r2SCAN meta-GGA predicts that an O atom (bonded to 3 Ga; 2.67 Å from the defect) at interstitial H (charge -1; as H on metal; nearest metals Ga at 1.6 Å, Ga at 2.0 Å, Ga at 2.4 Å, In at 3.1 Å and Ga at 3.2 Å) in amorphous indium gallium oxide with an atomic In:Ga ratio of 1:5 (remark: not checked against measurements; a learned potential made the glass; usually not the lowest form at this charge; without the cell's charged background, about 0.2 eV higher per unit of positive charge; with the core hole its sign may differ) has an O 1s binding energy shift in the initial-state approximation, relative to the O mean in the pristine film of 0.33 eV and a defect-induced initial-state shift in the O 1s binding energy of the same atom of 0.03 eV.
r2SCAN+rVV10 gives ZrO2 (polar orthorhombic, No. 29) doped with Lu and Nb on 3.12% and 3.12% of the cation sites respectively (stress-free, one quasi-random Zr30LuNbO64 cell, uniform polarization reversal with oxygen crossing the cation planes, through Pbcm) an average displacement of the anions with respect to the cations of 0.697 Å and a path-averaged Z* per anion of -2.02 e.
LAK on r2SCAN geometries gives an O atom (of a hydroxyl; neighbours Zn at 2.16 Å (which has 4 O), In at 2.25 Å (5 O), Zn at 2.26 Å (5 O); H at 0.974 Å; 0.97 Å from the defect) at interstitial H (charge +1; as a hydroxyl; nearest metals Zn at 2.2 Å, Zn at 2.3 Å, In at 2.7 Å, In at 2.8 Å and Zn at 2.9 Å) in amorphous indium zinc oxide with an atomic In:Zn ratio of 1:3 (remark: such values missed their lab check; a learned potential made the glass) a C_Q (e²qQ/h) of ¹⁷O of -5.89 MHz and a quadrupolar asymmetry parameter ηQ of 0.24.
r2SCAN+rVV10 predicts that the reaction N-H* + HfCl4 → N-HfCl3* + HCl on (111) face of TiN with a complete NH adlayer in the bulk-continuation nitrogen sites (0.93 nm² cell) has a H–Cl separation at the saddle point for the bond that forms of 1.49 Å, a Hf–N separation at the saddle point for the bond that forms of 2.20 Å, a N–H separation at the saddle point for the bond that breaks of 1.45 Å, a Hf–Cl separation at the saddle point for the bond that breaks of 3.41 Å, a lower limit of the transition-state imaginary frequency of 618 cm-1 and a zero-point energy of the transition state less that of the separated reactants of -0.11 eV.